Calculated properties

According to DFT-PBEsol, SnFe2F6 in C2/m, monoclinic has a D_calc of 4.584 g/cc, an average nearest-neighbour interatomic distance of 2.071 angstrom and an average nearest-neighbor distance around Fe (CN = 6) of 2.064 angstrom.

According to DFT-r2SCAN, PbSn3Ni8Yb4 in P4/mmm, tetragonal has a D_calc of 10.48 g/cc, an average nearest-neighbour interatomic distance of 2.680 angstrom, an average nearest-neighbor distance around Sn (CN = 8) of 2.647 angstrom and an average nearest-neighbor distance around Pb (CN = 8) of 2.799 angstrom.